DFT results

We ran r2SCAN on Ag4 Ge2 Mn1 S7 in Cc, no. 9 and found that its elastic stiffness constant C11 is 83.5 GPa, its elastic stiffness constant C12 is 44.0 GPa, its elastic stiffness constant C13 is 50.4 GPa, its elastic stiffness constant C22 is 66.7 GPa, its elastic stiffness constant C23 is 43.4 GPa and its elastic stiffness constant C33 is 80.3 GPa.